First-principles data

Task: estimate the r²SCAN result for ordered CdSe₀.₄Te₀.₆ (Cm).
Answer: formation energy from the elements -0.63 eV atom⁻¹

Task: estimate the PBEsol result for alpha-Sn (+0.5% biaxial strain in the (001) plane).
Answer: density of electronic states g(E) within roughly 0.2 eV on either side of the Fermi level 0.066 states/eV per atom, strain energy 0.191 meV atom⁻¹ and mean in-plane normal stress in the tension-positive convention 0.296 GPa

Q: What does LDA give for Sn3P4 (P63/m)?
A: The average volume per atom is 27.9 Å³ per atom.

Q: What does r2SCAN+D3(BJ) give for Sn₅ZnO₆ (Pmm2) (+2% uniaxial strain along [010])?
A: The calculated band gap is 0.38 eV.

Task: estimate the PET-OMAD-S+D3(BJ) (machine-learned potential) result for Al₃Se₂S (Cm) (remark: without LO-TO splitting).
Answer: highest optical phonon frequency at Γ 471 1/cm

Q: What does PBEsol+SOC give for L12 Pt₃Ga (+4.5% uniaxial strain along [001], other dimensions held)?
A: The density of electronic states g(E) within roughly 0.2 eV on either side of the Fermi level is 0.688 states/eV per atom and the average band velocity magnitude at E_F is 3.066 10⁵ m/s.

Task: estimate the PET-MAD-S 1.6 (machine-learned potential) result for ordered In₂S₁.₅Se₁.₅ (R32) (-1.2% biaxial strain in the (10-10) plane).
Answer: average volume per atom 23.7 Å³ per atom

Experiment gives CaZn5 (P6/mmm) a = 5.4, c = 4.22 Å (Zn5Ca type).
Q: What does PBEsol give for CaZn₅ (P6/mmm)?
A: The cell length a is 5.293 Å, the cell length c is 4.145 Å, the mass per unit volume is 6.058 g/cm3 and the mean distance to the closest neighbouring atom is 2.655 Å.

Task: estimate the PBE result for Hf3NbFe8 (P3m1) (-1.6% uniaxial strain along [0001]).
Answer: cell length a 4.927 Å, cell length c 7.855 Å, mass per unit volume 10.81 g/cm3, mean distance to the closest neighbouring atom 2.556 Å, shortest Hf–neighbor distance in the first coordination shell 2.789 Å and maximum distance from Hf to its first-shell neighbors 3.013 Å

Q: What does PBE give for Ba3Ti3O8 (C2/m)?
A: The average volume per atom is 14.4 Å³ per atom.

Q: What does PBEsol give for scheelite-type YAsO4 (I41/a)?
A: The formation energy from the elements is -2.48 eV atom⁻¹.

Task: estimate the PBE result for MgGeN2 (P3m1) (remark: without LO-TO splitting).
Answer: highest optical phonon frequency at Γ 790 1/cm